Computed values

With HSE06 + SOC, we obtain for electron transport in copper(I) tetracyanoborate [P-43m, #215] a S (300 K, doping 1e+18 cm⁻³) of -773 μV K⁻¹, a S (300 K, doping 1e+19 cm⁻³) of -575 μV K⁻¹, a S (300 K, doping 1e+20 cm⁻³) of -377 μV K⁻¹ and a S (300 K, doping 1e+21 cm⁻³) of -185 μV K⁻¹.